DFT results

wurtzite ZnO with 4.17% Mg on the cation sublattice, relaxed lattice parameters and positions (zero stress), one Zn46Mg2O48 SQS, no configurational averaging | PBEsol (remark: the same calculation in r2SCAN+rVV10 missed its lab check) | high-frequency dielectric constant perpendicular to the c axis: 5.06 | high-frequency dielectric constant parallel to the c axis: 5.12
wurtzite ZnO with 50% Mg on the cation sublattice, (0001) growth plane, -2% biaxial strain, disorder represented by a single quasi-random Zn24Mg24O48 supercell | PBEsol (remark: the same calculation in r2SCAN+rVV10 missed its lab check) | high-frequency dielectric constant perpendicular to the c axis: 3.74 | high-frequency dielectric constant parallel to the c axis: 3.85